Calculated properties

[r²SCAN] hafnium tantalum carbide HfTa₃C₂ in P3̄m1, #164: density = 14.36 g/cm³, energy above competing phases = 35 meV/atom, cohesive energy = 8.27 eV/atom, states at Fermi level = 0.38 per eV per atom
[r²SCAN] barium tungsten nitride Ba₃WN₄ in Pbca, #61: volume = 22 Å³ per atom
[r²SCAN] molybdenum iron silicide Mo₂Fe₃Si in P6₃/mmc, #194: density = 8.44 g/cm³, energy above competing phases = 23 meV/atom, cohesive energy = 5.17 eV/atom, states at Fermi level = 0.50 per eV per atom
[r²SCAN] Fe13Ge2 in C2/m, (101) surface: surface energy = 2.4 J/m²
[r²SCAN] MgZr2O5 in C2/c, (310) surface: surface energy = 1.1 J/m²
[PBE0] AgAlO₄Si in R3c, #161: formation energy = -2.4 eV per atom
[r²SCAN] Mg₇Sn intermetallic in P6̄m2, #187: volume = 23 Å³ per atom
[r2SCAN+U] K₂O₈V₃ fresnoite: volume = 16 Å³ per atom
[HSE] YAM (Al₂O₉Y₄): calculated least direct gap = 6.08 eV, calculated band gap with spin-orbit coupling = 6.03 eV
[G0W0 from HSE06] gallium aluminum phosphide GaAl₂P₃ in Cc, #9: least direct gap by G0W0 from HSE06 = 3.07 eV, excess of the least direct gap over the band gap by G0W0 from HSE06 = 0.34 eV
[r2SCAN+rVV10] AsCdP in I2₁2₁2₁, #24: density = 5.17 g/cm³, energy above competing phases = 24 meV/atom, cohesive energy = 2.78 eV/atom
[r2SCAN+U] yttrium vanadium oxide Y₂V₂O₇ in Fd3̄m, #227: volume = 11 Å³ per atom
[r²SCAN] iron cobalt boride FeCoB₂ in Pmc2₁, #26 (remark: the magnetic order is undecided): largest atomic moment = 1.77 μB, magnetisation = 0.00 T, size of the spin polarisation at Fermi level = 0.00 %, lead of parallel spins over the best other order = -4 meV per magnetic atom
[r²SCAN] Co₂Al₃ intermetallic in I4/mmm, #139 (remark: the magnetic order is undecided): magnetic moment = 0.0 μB per atom
[r²SCAN] Ba₆Br₂FN₃ in P3̄m1, #164: volume = 27 Å³ per atom
[HSE] CsSe4 in P21/c: calculated least direct gap = 1.59 eV, calculated band gap with spin-orbit coupling = 1.55 eV